Computed values

crystal	space group	system	theory	result	measured
CoMn2O4	Cm	-	r2SCAN+U	magnetic moment 0.71 μB/atom	CoMn2O4 (spinel): saturation moment per atom = 0.014 μB (4 K)
tetragonal IOU	P4/nmm	compare: mixture	LDA	volume in the local-density approximation 22.20 Å3/atom; formation energy in the local density approximation -2.000 eV/atom; largest magnetic moment on any atom from DFT-LDA 1.76 μ_B	-